Computed values

Compound & Symmetry & Method & Mean distance from the Ca site to its 16 nearest neighbours [Å] \\
\hline
CaZn2Ge2 & C2/m & DFT-r2SCAN & 3.326 \\